DFT results

irarsite (AsIrS) (space group P2_13, No. 198), 193Ir nuclear gamma resonance (NGR) spectrum
functional: DFT (r2SCAN)
isomer shift against Ir metal (Ir): -0.41 mm/s

HfIrGe (space group Pnma), 193Ir Mössbauer spectrum
functional: DFT (r2SCAN)
isomer shift against Ir metal (Ir): -0.21 mm/s